Computed values

Ta3Si2Ge4 (space group C2)
functional: WC
remark: doubtful: it includes the strain energy of another functional's geometry
energy relative to the composition-weighted average of TaSi2 and TaGe2 in their P6222 forms: 18.67 meV per atom